We ran r2SCAN on trigonal ordered Sr0.5Ca0.5CuAs [P-3m1] and found that its V/N is 21.0 Å³ per atom.